Simulation summary

Task: estimate the B3LYP-D4/C-PCM with no outer waters result for aqueous [Ga(C2H3N3)2(H2O)4]³⁺ (octahedral, singlet, ligand bound by 2 ring N, protonated at ring N ×2; ligand, in any protonation state: 1,2,4-triazole).
Answer: shortest bond length from Ga to the ligand's ring N 2.020 Å, longest bond length from Ga to the ligand's ring N 2.025 Å, d_min(Ga–OH2) 2.009 Å and maximum Ga–O(water) bond length 2.039 Å